DFT results

tetragonal CuAgBa₂S₂F₂ in P4̄m2 by r²SCAN => m*_DOS (electrons) 0.41 m_0, conduction band effective density of states Nc at room temperature 6.7e+18 per cm³, ΔE to next CB 0.58 eV, hole effective mass mp* 1.4 m_0, hole DOS mass mdh 4.2 m_0, valence-band effective DOS at room temperature 2.2e+20 per cm³
monoclinic RuSbAs in P2₁/c by r²SCAN => m*_DOS (electrons) 1.4 m_0, conduction band effective density of states Nc at room temperature 4.3e+19 per cm³, ΔE to next CB 0.40 eV, hole effective mass mp* 0.68 m_0, hole DOS mass mdh 1.1 m_0, valence-band effective DOS at room temperature 3e+19 per cm³